Simulation summary

Compound & Symmetry & Case & Method & Remark & Axial ⁹³Nb hyperfine coupling b (A∥ = a + 2b) [MHz] \\
\hline
monoclinic ZrO2 & P21/c & Ge on Zr's site next to Nb on Zr's site, charge -2, spin 1/2, about C1 symmetry, nucleus: Nb with 7 O at 2.00 to 2.28 Å, part of the defect and with the most spin & hybrid DFT (HSE06) & transition-metal guests' couplings missed their lab check; the orbital term is left out, and may be large & -95.9 \\
monoclinic HfO2 & - & niobium-for-hafnium substitution paired with an yttrium-for-hafnium substitution, charge -1, spin 1/2, about C1 symmetry, nucleus: Nb with 7 O at 2.00 to 2.26 Å, part of the defect and with the most spin & DD-PBE0 on HSE06 geometries & transition-metal guests' couplings missed their lab check; the orbital term is left out, and may be large & -96.8 \\